reaction TiCpNCl* → TiCpN* + Cl* on N/Ti-terminated TiN(100); optB88-vdW//rev-vdW-DF2 (remark: this method puts whole depositions too far uphill); reaction energy (each species adsorbed separately): 0.88 eV
gaseous LaCl2(NMe2), name: dichloro(dimethylamido)lanthanum; r2SCAN-D4//ωB97X-D3(BJ) (remark: not checked against measurements); vertical ionization energy: 8.18 eV; adiabatic ionization energy: 7.40 eV; vertical electron affinity: 0.94 eV; adiabatic electron affinity: 1.01 eV; anion vertical detachment energy: 1.10 eV
protolytic elimination of CH4 from SiH(CH3)3 + N2H4 to form SiH(CH3)2(NHNH2) in the gas phase; CCSD(T)//ωB97X-D3(BJ); reaction enthalpy at 298 K: -59.1 kJ/mol
BaZn5 (Cmcm), r2SCAN structure, axes c < b < a; PBEsol + Boltzmann transport with a constant mean free path (remark: the same calculation in r2SCAN missed its lab check); apparent carrier density from the size of the mean Hall coefficient at 295 K: 1.22 ×10²² cm⁻³; Hall mobility at 295 K per nm of mean free path: 2.68 cm²/(V s)
Si4O5N2 on Si(001), Si dangling bond (backed by three Si, a centre of the Pb family) near the interface, 0.9 Å into the Si from interface 1, total charge 0, reaction: Si-H → bare Si + H in a nearby bond; DFT-r2SCAN (remark: one path at one site in one model; the same calculation in HSE06 missed its lab check); forward barrier: 2.44 eV; reverse barrier: 0.53 eV; reaction energy (final less initial state): 1.91 eV
wurtzite aluminium nitride (P63mc), Ca at the Al position (CaAl); r2SCAN with HSE06 band edges (remark: a further charge may be stable; this method missed its lab check); highest stable charge: 0.00 e; lowest stable charge: -1 e
NiF2 surface with (110) orientation, reaction Ni* + 2 F* + 2 Hacac(g) → Ni vacancy + Ni(acac)2(g) + 2 HF(g) at a top Ni atom (originally bonded to 5 F), 1.20 nm² surface cell; RPBE//r2SCAN+rVV10 (remark: r2SCAN+rVV10 missed its lab check on which materials etch; another spin state is close in energy); overall reaction energy per atom removed: 1.29 eV
Ru(0001) with 1.0 Br/nm² on the terrace, etch step *Ru + *Br → RuBr(g) (the Ru is an adatom, and takes Br from the terrace), 1.01 nm² surface cell; RPBE//r2SCAN+rVV10 (remark: not checked against measurements; the open-shell product is less sure); overall barrier (largest rise from any state to a later one, desorption included): 4.54 eV
amorphous 4:2:3 indium-gallium-zinc oxide, In atom (bonded to 6 O; 2.90 Å from the defect) at an O vacancy holding two H (charge +2; as one H on metal and a hydroxyl; the missing O was bonded to 2 In and 2 Ga; nearest metals Ga at 1.8 Å, Ga at 2.2 Å, In at 2.4 Å, In at 2.5 Å and Zn at 3.5 Å); DFT-r2SCAN (remark: not checked against measurements; a learned potential made the glass; without the cell's charged background, about 0.2 eV higher per unit of positive charge; with the core hole its sign may differ); initial-state In 1s binding-energy shift (relative to its element's mean in the defect-free film): 0.25 eV; initial-state In 1s binding-energy shift (relative to the same atom without the defect): 0.25 eV
the gas-phase reaction BCl2(NHEt) → BCl2(NH2) + C2H4; ωB97M-V//PBE0-D3(BJ) (remark: not checked against measurements); reaction enthalpy at 298 K: 74.6 kJ/mol; Gibbs energy of reaction at 298 K and 1 bar: 31 kJ/mol; Gibbs energy of reaction at 500 K and 1 bar: -1 kJ/mol; Gibbs energy of reaction at 700 K and 1 bar: -32 kJ/mol
β-trisilicon tetranitride (P63/m), Hf–C defect pair (HfSi–CSi), charge 0, C1 but nearly Cs symmetry, local vibrational mode: the highest of 2, mainly a stretch of N-C; DFT-r2SCAN; harmonic wavenumber: 1327 cm-1; harmonic wavenumber (¹³C in place of ¹²C at the defect's C): 1297 cm-1; harmonic wavenumber (¹⁵N in place of ¹⁴N at an N 1.35 Å from the defect's C): 1313 cm-1
the gas-phase dissociative ionization e⁻ + GeH(OMe)2 → Ge(OMe)2 + H⁺ + 2 e⁻; B2GP-PLYP-D3(BJ)//ωB97X-D3(BJ) (remark: not checked against measurements); thermochemical threshold energy at 0 K: 14.60 eV